Task: estimate the HSE06 result for ZnBeSiO4 [R3].
Answer: computed smallest direct band-gap energy E_g,dir 6.12 eV, crystal density 3.77 g/cc and E_hull (compound itself excluded from the hull) 5 meV/atom

Q: What does HSE06 give for rhombohedral ScSbO3 [No. 148]?
A: The computed energy gap is 3.97 eV.